According to r2SCAN meta-GGA, the Hᵢ–Fᵢ pair in baddeleyite-type HfO₂ (lowest-energy configuration for each charge state) (remark: not checked against measurements) has a (+/0) defect level above the top of the valence band of 0.33 eV, a pressure coefficient of ε(+1/0) − EV of 24 meV/GPa and a pressure coefficient of the energy separation from the (+1/0) level up to the CBM of -19 meV/GPa. At the HSE06 hybrid DFT level, Zr_Pb in tetragonal PbTiO₃ (remark: less sure for a partly filled d or f shell; the host's gap is unsure) shows a (2+/+) defect level above the top of the valence band of 2.71 eV and a (2+/+) defect level below the bottom of the conduction band of 0.44 eV. According to r2SCAN+rVV10, V substituting for Mo in a free-standing 2H-MoS₂ monolayer (remark: such values missed their lab check) has a (+/0) defect level above the top of the valence band of -0.26 eV, a (+/0) defect level below the bottom of the conduction band of 2.03 eV, a CTL (+1/0) w.r.t. vacuum of -6.42 eV, a (0/-) defect level above the top of the valence band of 0.61 eV, a (0/-) defect level below the bottom of the conduction band of 1.16 eV and a CTL (0/-1) w.r.t. vacuum of -5.55 eV. At the r2SCAN+rVV10 level, V_Se–N_Se vacancy–substitution complex, coplanar, in isolated monolayer 2H-MoSe₂ (remark: such values missed their lab check) shows a (+/0) defect level above the top of the valence band of -0.18 eV, a (+/0) defect level below the bottom of the conduction band of 1.75 eV, a CTL (+1/0) w.r.t. vacuum of -5.76 eV, a (0/-) defect level above the top of the valence band of 0.69 eV, a (0/-) defect level below the bottom of the conduction band of 0.88 eV and a CTL (0/-1) w.r.t. vacuum of -4.89 eV. At the dielectric-dependent range-separated hybrid r2SCAN level, Bi adsorbed on free-standing single-layer GaSe (remark: such values missed their lab check) shows a (+/0) defect level above the top of the valence band of 1.47 eV, a (+/0) defect level below the bottom of the conduction band of 2.27 eV and a CTL (+1/0) w.r.t. vacuum of -5.32 eV. At the DD-RSH-CAM level, Ir_Al in wurtzite AlN (P6₃mc) (remark: spin-orbit coupling matters here, and is left out; less sure for a partly filled d or f shell) shows a (2+/+) defect level above the top of the valence band of 2.04 eV, a (2+/+) defect level below the bottom of the conduction band of 4.36 eV, a (+/0) defect level above the top of the valence band of 2.73 eV, a (+/0) defect level below the bottom of the conduction band of 3.67 eV, a (0/-) defect level above the top of the valence band of 3.60 eV and a (0/-) defect level below the bottom of the conduction band of 2.80 eV. According to PBEsol on r2SCAN geometries, amorphous Al₂O₃ with one added Ga atom (ensemble mean over amorphous models, lowest-energy site in each) (remark: not checked against measurements; a learned potential made the glass; this method may prefer other sites) has a (3+/+) defect level above the top of the valence band of 1.44 eV. At the DD-RSH-CAM level, Ba_Zr in tetragonal ZrO₂ shows a (0/2-) defect level above the top of the valence band of 2.48 eV and a (0/2-) defect level below the bottom of the conduction band of 4.19 eV. According to HISS, Cr_Si in 4H-SiC (Si(k) site, total magnetization 3 μ_B (q = -1) and 4 μ_B (q = -2)) (remark: this method missed its lab check) has a (-/2-) defect level above the top of the valence band of 3.22 eV and a (-/2-) defect level below the bottom of the conduction band of 0.46 eV. Experiment gives SiC (4H, P63mc) a defect level below the conduction band of 0.15 eV (for Cr, double acceptor, (-/2-) charge transition, hexagonal site, 51Cr implanted, DLTS). At the DD-RSH-CAM level, Ga_Mg in rutile MgF₂ (remark: the host's gap may be too wide; this method missed its lab check) shows a (+/-) defect level above the top of the valence band of 10.58 eV and a (+/-) defect level below the bottom of the conduction band of 3.62 eV. According to DD-RSH-CAM, Mo_Al in Al₇BN₈ (Cm) (ordered alloy, Wyckoff position 4b, coordinated by 4 N at an average distance of 1.90 Å) (remark: less sure for a partly filled d or f shell) has a (3+/2+) defect level above the top of the valence band of 1.98 eV, a (3+/2+) defect level below the bottom of the conduction band of 3.93 eV, a (2+/+) defect level above the top of the valence band of 2.62 eV, a (2+/+) defect level below the bottom of the conduction band of 3.29 eV, a (+/0) defect level above the top of the valence band of 3.88 eV and a (+/0) defect level below the bottom of the conduction band of 2.03 eV. According to DD-RSH-CAM, interstitial N in rutile SnO2 (P42/mnm) (remark: a lower state may be missing; the host's gap may be too wide; this method missed its lab check) has a (3+/2+) defect level above the top of the valence band of 1.91 eV and a (3+/2+) defect level below the bottom of the conduction band of 2.23 eV. At the DD-RSH-CAM level, Ag_W in tungstenite (WS₂) (P6₃/mmc) (remark: less sure for a partly filled d or f shell; a charge may not be stable) shows a (+/0) defect level above the top of the valence band of 0.03 eV and a (+/0) defect level below the bottom of the conduction band of 1.59 eV. At the HSE06 hybrid DFT level, Pb_Zn in wurtzite ZnO (P6₃mc) (remark: spin-orbit coupling matters here, and is left out; the host's gap may be too narrow) shows a (2+/+) defect level above the top of the valence band of 1.08 eV, a (2+/+) defect level below the bottom of the conduction band of 1.47 eV, a (+/0) defect level above the top of the valence band of 1.51 eV and a (+/0) defect level below the bottom of the conduction band of 1.03 eV. At the HSE06 hybrid DFT level, Cᵢ in wurtzite CdSe (remark: a lower state may be missing; spin-orbit coupling matters here, and is left out; this method missed its lab check) shows a (3+/+) defect level above the top of the valence band of 0.45 eV, a (3+/+) defect level below the bottom of the conduction band of 1.13 eV, a (+/0) defect level above the top of the valence band of 1.06 eV and a (+/0) defect level below the bottom of the conduction band of 0.52 eV. According to HSE06 hybrid DFT, Ptᵢ in beta-Si₃N₄ (M_tot = 1 μ_B at q = -1, M_tot = 0 μ_B at q = -2) (remark: one charge is never the lowest (negative U)) has a (-/2-) defect level above the top of the valence band of 4.04 eV and a (-/2-) defect level below the bottom of the conduction band of 1.73 eV.